HSE predicts that La on Hf's site next to Zr on Hf's site in HfO2 (space group Pca21) has a binding energy (positive if they attract) (La_Hf(0) + Zr_Hf(0) → La_Hf–Zr_Hf(0)) of 0.01 eV and a binding energy (positive if they attract) (La_Hf(-1) + Zr_Hf(0) → La_Hf–Zr_Hf(-1)) of 0.01 eV.